Simulation summary

Crystal	Symmetry	System	Theory	Remark	Nearest-neighbor distance averaged over all atoms [angstrom]	Slab thickness between the outermost nuclei [angstrom]	Smallest interatomic separation [angstrom]
FeTlSe2(100) surface	C2/m	10.3 Å film	PBEsol	not the ground state; doubtful	2.422	8.912	2.225
Ti3W3Al2	R32	(10-10) surface, 6.1 Å film	r2SCAN	-	2.588	4.874	2.513
HgSb2	I41/amd	(110) surface, 8.2 Å film	r2SCAN	-	2.820	7.910	2.816
MoNb4(110) surface	I4/m	20.6 Å film	r2SCAN	-	2.749	19.23	2.583
BiAg2SbSe4(110) surface	Imma	5.7 Å film	HSE06	-	2.634	4.082	2.590
YRu2CP	Cmcm	(100) surface, 5.6 Å film	r2SCAN	-	2.090	3.803	1.819
Ga4Ag2Sc3(110) surface	C2/m	11.8 Å film	r2SCAN	-	2.644	10.56	2.505
La2WMoC3	Cm	(010) surface, 5.1 Å film	r2SCAN	-	2.152	3.638	1.986
PbSe	P63/mmc	(11-20) surface, 8.4 Å film	r2SCAN	-	2.878	6.314	2.866
ordered Cd0.2Zn0.8Se0.6Te0.4(010) surface	Imm2	4.2 Å film	PBEsol	-	2.443	3.249	2.360
ZnPtBa(11-20) surface	P-6m2	17.5 Å film	r2SCAN	-	2.777	15.52	2.455
Cu2YAs2(11-20) surface	P-3m1	8.1 Å film	r2SCAN	-	2.471	6.302	2.338